Simulation summary

When GeSi2 (space group Pm) is calculated with GGA-PBEsol, the calculated widest gap near the Fermi level is 0.373 eV and the calculated gap between filled and empty levels is 0.373 eV.

We ran HSE12s on the neutral sulfur vacancy (site 1 of 2) in GaAlS₃ (space group R32, no. 155) (supercell size: 70 atoms) and found that its calculated widest gap near the Fermi level is 2.032 eV and its calculated gap between filled and empty levels is 2.032 eV.